Calculated properties

Crystal & Symmetry & System & Method & Remark & Result \\
\hline
ordered Mg1.5Hg0.5Au & P4/mmm & - & LAK & - & mean density of states in a window of roughly ±0.2 eV centred on EF 0.261 states/eV per atom \\
tetragonal strontium stannate & - & ε_biax = -3% in the (001) plane & N12 & doubtful & harmonic mean of the directional hole effective masses 1.737 m0 \\